{"compound": "chlorine-containing Σ = 3 (111)[11̄0] symmetrical tilt (coherent twin) boundary in face-centred cubic Cu", "system": "substitutional solute on the Cu site, 3.01 atoms nm⁻²", "method": "PBEsol + Landauer transport", "remark": "the same calculation in r2SCAN missed its lab check on pure metals' clean boundaries; the solute hardly binds there; the solute's site lies off the boundary plane; may not be converged", "solute-induced increase in specific grain boundary resistance [fΩ m²]": 0.456, "area-normalized resistance [fΩ m²]": 0.483, "average reflection probability R [%]": 35.0, "Landauer conductance divided by cross-sectional area [×10¹⁵ S/m²]": 0.7242}
{"compound": "Ni at the (11-22)[1-100] symmetric tilt grain boundary in hcp Ru", "system": "substituting for Ru, 4.23 solute atoms per nm²", "method": "r2SCAN + Landauer transport", "remark": "this method missed its lab check on pure metals' clean boundaries; may not be converged", "solute-induced increase in specific grain boundary resistance [fΩ m²]": 0.109, "area-normalized resistance [fΩ m²]": 0.501, "average reflection probability R [%]": 45.7, "Landauer conductance divided by cross-sectional area [×10¹⁵ S/m²]": 0.9117}
{"compound": "Mn at the Σ11 (113)[11̄0] STGB in fcc Rh", "system": "substitutional solute on the Rh site, 2.78 atoms nm⁻²", "method": "r2SCAN + Landauer transport", "remark": "this method missed its lab check on pure metals' clean boundaries; what a magnetic solute adds depends strongly on the functional; may not be converged", "solute-induced increase in specific grain boundary resistance [fΩ m²]": 0.091, "area-normalized resistance [fΩ m²]": 0.285, "average reflection probability R [%]": 40.2, "Landauer conductance divided by cross-sectional area [×10¹⁵ S/m²]": 1.412}
{"compound": "Cl-decorated Σ7(321)/[1̄11] STGB in bcc-Mo", "system": "interstitial segregant, 1.08 atoms/nm² of boundary", "method": "LAK + Landauer transport", "remark": "the same calculation in r2SCAN missed its lab check on pure metals' clean boundaries; may not be converged", "solute-induced increase in specific grain boundary resistance [fΩ m²]": 0.064, "area-normalized resistance [fΩ m²]": 0.866, "average reflection probability R [%]": 49.8, "Landauer conductance divided by cross-sectional area [×10¹⁵ S/m²]": 0.5752}
{"compound": "Cl at the asymmetric 61.9° grain boundary (1 -5 5)/(-7 -1 1) (Σ17) in fluorite CoSi2", "system": "lowest arrangement found, 3.96 solute atoms per nm²", "method": "LAK + Landauer transport", "remark": "the same calculation in r2SCAN missed its lab check on pure metals' clean boundaries; the solute changed the boundary's structure; a lower structure may exist; may not be converged", "solute-induced increase in specific grain boundary resistance [fΩ m²]": -0.44, "area-normalized resistance [fΩ m²]": 2.65, "R̄ (incident from (1 5̄ 5) grain) [%]": 67.9, "R̄ (incident from (7̄ 1̄ 1) grain) [%]": 67.4, "Landauer conductance divided by cross-sectional area [×10¹⁵ S/m²]": 0.2554}
{"compound": "Ni_Al substitution at the Σ3 (112)[11̄0] STGB in CsCl-type RuAl", "system": "solute coverage 2.29 atoms/nm²", "method": "PBEsol + Landauer transport", "remark": "the same calculation in r2SCAN missed its lab check on pure metals' clean boundaries; a lower, rearranged form isn't counted; may not be converged", "solute-induced increase in specific grain boundary resistance [fΩ m²]": 0.248, "area-normalized resistance [fΩ m²]": 0.870, "average reflection probability R [%]": 54.3, "Landauer conductance divided by cross-sectional area [×10¹⁵ S/m²]": 0.6245}
{"compound": "Ru at the Σ5 (210)[001] symmetric tilt grain boundary of Ir (fcc)", "system": "substitutional solute on the Ir site, 1.21 atoms nm⁻²", "method": "PBEsol + SOC + Landauer transport", "remark": "the same calculation in r2SCAN missed its lab check on pure metals' clean boundaries; the solute hardly binds there; the solute's site lies off the boundary plane; may not be converged", "solute-induced increase in specific grain boundary resistance [fΩ m²]": 0.025, "area-normalized resistance [fΩ m²]": 0.521, "average reflection probability R [%]": 50.5, "Landauer conductance divided by cross-sectional area [×10¹⁵ S/m²]": 0.9681}
{"compound": "Ru substituting for Ni at the Σ5 (310)[001] symmetric tilt grain boundary in CsCl-type NiAl", "system": "1.29 solute atoms per nm²", "method": "LAK + Landauer transport", "remark": "the same calculation in r2SCAN missed its lab check on pure metals' clean boundaries; may not be converged", "solute-induced increase in specific grain boundary resistance [fΩ m²]": 0.032, "area-normalized resistance [fΩ m²]": 0.627, "average reflection probability R [%]": 38.5, "Landauer conductance divided by cross-sectional area [×10¹⁵ S/m²]": 0.6139}